Mn2Au5Si (Pbam) by GGA-PBEsol → net magnetization 1.04 μB/atom